Computed values

1. triclinic C₁₄H₁₆Ag₂N₆O₈ (P-1, No. 2), at 4 GPa: rVV10 (remark: without LO-TO splitting) highest Γ-point phonon frequency 3174 cm-1